DFT results

formula & space group & system & method & remark & E_vac − EF [eV] \\
\hline
BiNiIn(110) surface & #216 & 11.2 Å film & HSE & - & 4.29 \\
Pt8Ge & I4/mmm & (100) surface, 8.3 Å film & r2SCAN+SOC & - & 5.12 \\
Al2Co5Ti3(110) surface & #123 & 4.1 Å film & r²SCAN & doubtful & 4.41 \\
Ti5Ru6As & Immm & (001) surface, 19.3 Å film & GGA-PBEsol & - & 4.64 \\
AlNiSc2(110) surface & #123 & 9.1 Å film & GGA-PBEsol & - & 3.76 \\
Be2Hf & P6/mmm & (11-20) surface, 11.3 Å film & optB86b-vdW & - & 4.42 \\
BaMgAu2Ga & I-4m2 & (100) surface, 8.9 Å film & r²SCAN & - & 3.15 \\
InAgAu & - & film with its surfaces parallel to the (001) planes, about 9 Å thick, with Sn for the outermost Au & r²SCAN & doubtful & 4.12 \\
BaTiNiAs2 & I-4m2 & (100) surface, 12.0 Å film & r2SCAN+rVV10 & doubtful & 3.85 \\
NiNbHfSi2(010) surface & #12 & 3.8 Å film & N12 & - & 4.13 \\
TcCs2Br4I2(100) surface & #139 & 15.5 Å film & r²SCAN & - & 5.57 \\
CaRhBi & Pnma & (100) surface, 14.6 Å film & HSEsol & doubtful: this k-mesh is coarse for a metal & 4.16 \\
Sc6AgTe2 & P-62m & (10-10) surface, 20.2 Å film & rMS-RPBEl & - & 3.34 \\
SnZnYb & - & film with its surfaces parallel to the (11-20) planes, about 9 Å thick, with Pb for the outermost Sn & HSE & - & 3.74 \\
ordered Hf0.5Ti0.5C(100) surface & #59 & 9.5 Å film & BLYP & - & 3.28 \\
Pt3Si & Pnma & (100) surface, 8.3 Å film & GGA-PBEsol & - & 4.99 \\
Ir3Zn & Imm2 & (100) surface, 5.4 Å film & GGA-PBEsol & - & 4.97 \\
ZnCu2Mg4(0001) surface & #166 & 14.1 Å film & r2SCAN+D3(BJ)-ATM & - & 3.32 \\
Mo8Ti(110) surface & #139 & 13.3 Å film & r2SCAN+SOC & - & 4.56 \\
Ru4MoTi5(101) surface & #123 & 12.0 Å film & HSE & - & 3.57 \\
HfZrTaSe6 & - & sheet & r2SCAN-L & - & 4.94 \\
Zr6N2O(001) surface & #58 & 14.6 Å film & DFT-LDA & - & 3.26 \\
Al3Ir(001) surface & #63 & 4.2 Å film & MS-B86bl & - & 4.33 \\
SrIr2Si2 & I4/mmm & (100) surface, 12.3 Å film & BLYP & - & 3.34 \\